DFT results

PBEsol on HSE06 geometries run on bixbyite In2O3, point defect Se_O, charge +1, spin 1/2, about C1 symmetry, nucleus: Se with 1 O at 2.36 Å and 4 In at 2.42 to 2.90 Å, part of the defect and with the most spin (remark: this charge is never the stable one; the isotropic part lacks core polarization; in a test radical the isotropic part was over 25% off the all-electron value) finished: ⁷⁷Se isotropic hyperfine constant a_iso = 320 MHz, uniaxial hyperfine parameter (A∥ − A_iso)/2 of selenium-77 = 201 MHz
r2SCAN on HSE06 geometries run on Si-I, Se_Si–As_Si, charge 0, spin 1/2, about C3v symmetry, nucleus: Se with 3 Si at 2.41 Å, part of the defect, 2.41 Å from the atom with the most spin (remark: probably depends on the cell's size; the isotropic part lacks core polarization; in a test radical the isotropic part was over 25% off the all-electron value) finished: ⁷⁷Se isotropic hyperfine constant a_iso = 913 MHz, uniaxial hyperfine parameter (A∥ − A_iso)/2 of selenium-77 = 14.8 MHz